Calculated properties

DFT-r2SCAN predicts that ZnCu3Pt2 in Cmmm has a Pt 5d PDOS per atom integrated over occupied states of 9.3, an occupied Pt 5d band center relative to the Fermi level of -3.29 eV, a Cu 3d PDOS per atom integrated over occupied states of 9.8, an occupied Cu 3d band center relative to the Fermi level of -2.70 eV, a Zn 3d PDOS per atom integrated over occupied states of 10 and an occupied Zn 3d band center relative to the Fermi level of -7.47 eV.
DFT-HSE06 gives HgLu2S4 in Fd-3m a theoretical band gap of 1.2 eV.